Simulation summary

Compound & Method & Remark & Thermochemical threshold energy at 0 K [eV] \\
\hline
the gas-phase dissociative electron attachment e⁻ + V(NtBu)Cl3 → V(NtBu)Cl2 + Cl⁻ & r2SCAN-D4//ωB97X-D3(BJ) & not checked against measurements; the double hybrid and the other functionals disagree & 0.25 \\